tungsten trioxide (WO3) (P-421m, tetragonal), (100) surface plane, outermost layer half a plane of O, subsurface half a plane of O and W, from the bulk band edges / HSE06 hybrid DFT / CBM depth below vacuum 6.10 eV; vs experiment: WO3 (P21/c): electron affinity = 6.4 eV
Zn2HfO4 (C2/m, monoclinic), (201) surface plane, outermost layer O, subsurface Zn, from the bulk band edges / r2SCAN meta-GGA / valence band maximum below the vacuum level 6.55 eV